F-covered monoclinic HfO2(-111), 18.3 F atoms/nm², reaction Hf(OH)3* + F* + H2O(g) → Hf(OH)4* + HF(g) at a top Hf atom (originally bonded to 6 F; already out on the surface, 6.3 Å from its lattice site), rebuilt surface structure, A_cell = 1.31 nm² / ωB97M-V//r²SCAN+rVV10 (remark: not checked against measurements; a state is an ion pair, not a neutral adsorbed molecule; a state may be metastable; includes a rearrangement of the surface; the surface has many rebuilt forms, and lower ones may exist; the surface is metastable, as it has a lower form) / ligand-uptake reaction energy: 0.14 eV
GaF3(01-12) with one added GaF3 unit, reaction GaI2* + F* + SiI4(g) → GaI3* + SiFI3(g) at the added Ga atom (originally bonded to 6 F), 2.01 nm² surface cell / RPBE//r²SCAN+rVV10 (remark: not checked against measurements; a state may be metastable) / ligand-uptake reaction energy: -0.63 eV
MnCl2(10-14), reaction Mn(CH3CN)* + CH3CN(g) → Mn(CH3CN)2* at a top Mn atom (originally bonded to 5 Cl), 1.58 nm² cell / ωB97M-V//r²SCAN+rVV10 (remark: not checked against measurements; a state may be metastable) / ligand-uptake reaction energy: -0.59 eV
GaN(0001) with Cl:Ga(top) = 3:4, reaction Ga(acac)* + Cl* + Hacac(g) → Ga(acac)2* + HCl(g) at a top Ga atom (originally bonded to 3 N and 2 Cl), 1.05 nm² surface cell / HSE06-D3(BJ)//r²SCAN+rVV10 (remark: not checked against measurements; a state may be metastable; the polar slab has an unscreened field) / ligand-uptake reaction energy: 2.89 eV
non-crystalline HfOF2, reaction Hf* + F* + Ga(NMe2)3(g) → Hf(NMe2)* + GaF(NMe2)2(g) at a top Hf atom (originally bonded to 6 F), 1.39 nm² surface cell / ωB97M-V//r²SCAN+rVV10 (remark: not checked against measurements; one site of one small amorphous model) / ligand-uptake reaction energy: 0.03 eV
SrF2 (111) surface, reaction Sr* + F* + HI(g) → SrI* + HF(g) at a top Sr atom (originally bonded to 7 F), 1.29 nm² surface cell / HSE06-D3(BJ)//r²SCAN+rVV10 (remark: not checked against measurements) / ligand-uptake reaction energy: -0.52 eV
non-crystalline ZrF4, reaction ZrH2* + F* + H2(g) → ZrH3* + HF(g) at a top Zr atom (originally bonded to 6 F), 1.39 nm² surface cell / rev-vdW-DF2//r²SCAN+rVV10 (remark: not checked against measurements; one site of one small amorphous model) / ligand-uptake reaction energy: 1.81 eV
FeCl2 (10-14) surface, reaction Fe(CO)* + CO(g) → Fe(CO)2* at a top Fe atom (originally bonded to 5 Cl), 1.50 nm² surface cell / HSE06-D3(BJ)//r²SCAN+rVV10 (remark: not checked against measurements; another spin state is close in energy) / ligand-uptake reaction energy: 1.04 eV
bixbyite-structure Y2O3(111) fluorinated to 3.1 F per nm², reaction Y(NMe2)2* + F* + Ga(NMe2)3(g) → Y(NMe2)3* + GaF(NMe2)2(g) at a top Y atom (originally bonded to 3 O and 3 F), 1.94 nm² surface cell / r²SCAN+rVV10 (remark: not checked against measurements; a state may be metastable) / ligand-uptake reaction energy: 1.59 eV
AgCl (100) surface, reaction Ag* + Cl* + Hhfac(g) → Ag(hfac)* + HCl(g) at a top Ag atom (originally bonded to 4 Cl), 1.81 nm² surface cell / r²SCAN+rVV10 (remark: not checked against measurements; includes a rearrangement of the surface; the whole slab distorted, so it may not be the real surface) / ligand-uptake reaction energy: 0.73 eV
α-AlF3 (11-20), reaction Al(NMe2)2* + F* + HNMe2(g) → Al(NMe2)3* + HF(g) at a top Al atom (originally bonded to 5 F), 1.39 nm² surface cell / HSE06-D3(BJ)//r²SCAN+rVV10 (remark: not checked against measurements; a state may be metastable) / ligand-uptake reaction energy: 2.10 eV
LaCl3(10-10), reaction LaI* + Cl* + HI(g) → LaI2* + HCl(g) at a top La atom (originally bonded to 8 Cl), 1.96 nm² cell / rev-vdW-DF2//r²SCAN+rVV10 (remark: not checked against measurements) / ligand-uptake reaction energy: 0.00 eV